Computed values

AlCl on the Al/Co-terminated (110) surface of CoAl at an initial P coverage of 5.5 atoms nm⁻², 0.91 nm² surface supercell / rev-vdW-DF2 / net atoms-in-molecules (AIM) charge of the adsorbate 0.91 e / adsorption-induced work function change 0.30 eV / highest harmonic vibrational frequency of the adsorbate 554 cm^-1
MoF₆* on Si-precovered Mo(321), 5.4 Si nm⁻², 1.11 nm² surface supercell / rev-vdW-DF2 / net atoms-in-molecules (AIM) charge of the adsorbate -1.43 e / adsorption-induced work function change 0.98 eV / highest harmonic vibrational frequency of the adsorbate 673 cm^-1